Compound, Symmetry, System, Functional, Result, lab value
chalcopyrite GaCuTe₂, No. 122, -, B3LYP, computed smallest direct gap 1.25 eV, band gap 1.23 eV (chalcopyrite)
rocksalt NaF, -, structure from r2SCAN relaxation, QSGW with the vertex, computed smallest direct gap 13.07 eV, band gap 11.5 eV (approximate)
cubic AlP, -, -, vdW-DF-cx, volume per atom 21 Å³/atom, -
orthorhombic SnSe, No. 62, -, HSE06+D3, polycrystalline shear modulus G 28.3 GPa; orientation-averaged Young's modulus 69.2 GPa; Poisson's ratio (polycrystalline average) 0.223; single-crystal elastic constant C11 87.5 GPa; single-crystal elastic constant C12 17.8 GPa; single-crystal elastic constant C13 21.0 GPa, "shear modulus 9.7 GPa (ultrasonic pulse echo), Young's modulus 39 GPa (α), Poisson's ratio 0.37 (ultrasonic pulse echo)"